Computed values

Sb2TeI (R-3m) | r²SCAN+rVV10 | principal component of the electric field gradient at the tellurium site: -4.47 ×10²¹ V/m² | EFG asymmetry parameter η at the Te site: 0.00 | principal component of the electric field gradient at the iodine site: 17.5 ×10²¹ V/m² | EFG asymmetry parameter η at the I site: 0.00 | magnitude of CQ(I): 292 MHz | highest ν_NQR(I): 87.5 MHz
RuBr3 (P63/mcm) | r²SCAN+rVV10 | principal component of the electric field gradient at the ruthenium site: 8.97 ×10²¹ V/m² | EFG asymmetry parameter η at the Ru site: 0.00 | magnitude of CQ(Ru): 99.8 MHz | highest ν_NQR(Ru): 29.9 MHz | principal component of the electric field gradient at the bromine site: -37.9 ×10²¹ V/m² | EFG asymmetry parameter η at the Br site: 0.29
TiGaAl2 (P4/mmm) | DFT (r2SCAN) | principal component of the electric field gradient at the titanium site: -1.24 ×10²¹ V/m² | EFG asymmetry parameter η at the Ti site: 0.00 | magnitude of CQ(Ti): 7.41 MHz | highest ν_NQR(Ti): 1.59 MHz | principal component of the electric field gradient at the gallium site: 4.91 ×10²¹ V/m² | EFG asymmetry parameter η at the Ga site: 0.00
Ca2ScPt4Ge3 (P-4m2) | DFT (r2SCAN) | principal component of the electric field gradient at the calcium site: 1.16 ×10²¹ V/m² | EFG asymmetry parameter η at the Ca site: 0.49 | magnitude of CQ(Ca): 1.14 MHz | highest ν_NQR(Ca): 0.238 MHz | principal component of the electric field gradient at the scandium site: 1.55 ×10²¹ V/m² | EFG asymmetry parameter η at the Sc site: 0.00